First-principles data

We ran r2SCAN on a neutral F self-interstitial (Fᵢ) in Ag₅InF₈ (space group I4̄, No. 82) (28-atom cell) and found that its total magnetic moment per cell is 1 μB and its maximum atom-resolved spin moment is 0.332 μB. We ran PBEsol on Si substituting for P (Si_P) in hexagonal BiPO₄ (space group P3₁21, No. 152) (1 in 6) (remark: doubtful: the moment doesn't fit the electron count, so bands are partly filled on this k-mesh) and found that its total magnetic moment per cell is 0.777 μB and its maximum atom-resolved spin moment is 0.070 μB. We ran r²SCAN+rVV10 on a neutral K vacancy in KH4MnO2Cl3 (space group P-1) (44-atom cell) and found that its total magnetic moment per cell is 19 μB and its maximum atom-resolved spin moment is 4.285 μB. When Nb substituting for vanadium (Nb_V) in kagome-staircase Ni₃V₂O₈ (1 in 4) is calculated with PBEsol, the total magnetic moment per cell is 12 μB and the maximum atom-resolved spin moment is 1.501 μB. When Be substituting for Ni (Be_Ni) in L12 Ni₃Fe (space group Pm3̄m, No. 221) (1 in 24) is calculated with HSE06 (remark: doubtful), the total magnetic moment per cell is 46.65 μB. When a neutral O vacancy (V_O) in Ba₂Mn₂As₂O (space group C2/m, No. 12) (28-atom cell) is calculated with r2SCAN, the total magnetic moment per cell is 0.000 μB. When Ba substituting for Y (Ba_Y) in M-YTaO₄ (1 in 4) is calculated with TASK, the total magnetic moment per cell is 1 μB and the maximum atom-resolved spin moment is 0.437 μB. When neutral Ge on the Li site (Ge_Li) (site 2 of 2) in Li₂PbGeCl₆ (space group R3, No. 146) (40-atom cell) is calculated with WC, the total magnetic moment per cell is 1 μB and the maximum atom-resolved spin moment is 0.204 μB. When Ag substituting for Ti in tetragonal SrTiO3 (space group I4/mcm) (1 in 8) is calculated with PBEsol (remark: doubtful), the total magnetic moment per cell is 0.110 μB and the maximum atom-resolved spin moment is 0.038 μB. We ran PBEsol+D3(BJ) on O substituting for F in K3H2F (space group Immm) (1 in 5) and found that its total magnetic moment per cell is 1 μB and its maximum atom-resolved spin moment is 0.753 μB. When a neutral Ca vacancy (V_Ca) (site 2 of 2) in Ca₃MgO₄ (space group P4/mmm, No. 123) (32-atom cell) is calculated with PBEsol (remark: doubtful: the moment doesn't fit the electron count, so bands are partly filled on this k-mesh), the total magnetic moment per cell is 1.548 μB and the maximum atom-resolved spin moment is 0.242 μB. When In substituting for Cd (site 2 of 2) in Be2Cd2Zn3S7 (space group Cm) (1 in 6) is calculated with optB88-vdW (remark: doubtful: the moment doesn't fit the electron count, so bands are partly filled on this k-mesh), the total magnetic moment per cell is 0.890 μB and the maximum atom-resolved spin moment is 0.228 μB.